{"compound": "Hg2Ni2SF6", "space_group": "Fd-3m", "method": "r2SCAN+U", "Bader partial charge averaged over Hg sites [e]": 0.97, "Bader partial charge averaged over Ni sites [e]": 1.51, "Bader partial charge averaged over S sites [e]": -0.34, "Bader partial charge averaged over F sites [e]": -0.77}
{"compound": "intermetallic Au5Zn5Al", "space_group": "P-1", "method": "r²SCAN", "Bader partial charge averaged over Au sites [e]": -0.77, "Bader partial charge averaged over Zn sites [e]": 0.43, "Bader partial charge averaged over Al sites [e]": 1.71}
{"compound": "full-Heusler Fe2TaAl", "method": "r2SCAN shifted to the HSE06 gap", "refractive index in the long-wavelength limit": 4.46, "ε_inf": 19.9, "index of refraction at 589 nm": 5.84, "photon energy hν at the 1 per micron onset of direct absorption [eV]": 1.81, "calculated absorption edge offset above Eg [eV]": 0.00, "photon energy hν at the 10 per micron onset of direct absorption [eV]": 2.01}
{"compound": "rubidium calcium iron bromide (RbCaFe2Br8)", "space_group": "P-1", "method": "HSE", "calculated band gap Eg [eV]": 1.47}